mBEEF gives Sr₂CaPbS₄ (strontium calcium lead sulfide) in P2/m a hole effective mass (harmonic mean over directions) of 0.679 mₑ.
WC predicts that ordered Cd₀.₇₅Hg₀.₂₅S in P4̄3m has a volume per atom of 24.9 Å³/atom.